Calculated properties

| Compound | Functional | Remark | Result |
|---|---|---|---|
| cubic GaP (110)/tetragonal Ga$_{2}$AsP (100) [zincblende (110)] junction, lattice match 3 | HSE06 | this method missed its lab check | valence band step from the substrate to the film -0.34 eV; conduction band step from the substrate to the film 0.11 eV |
| cubic Ge (110)/tetragonal AlInP$_{2}$ (112) [zincblende (110)] junction, lattice match 2 | r2SCAN+rVV10 | not checked against measurements | valence band step from the substrate to the film 1.13 eV; conduction band step from the substrate to the film -0.31 eV |
| F-43m VFeSb(110) on Pm-3m ScF3(110) | r2SCAN+rVV10 with HSE06 band edges | - | valence band step from the substrate to the film 6.41 eV; conduction band step from the substrate to the film -0.93 eV |
| tetragonal Bi$_{2}$O$_{2}$Se (103)/rhombohedral NaInSe$_{2}$ (10-14) junction | r2SCAN+rVV10 with HSE06 band edges | - | valence band step from the substrate to the film 0.13 eV |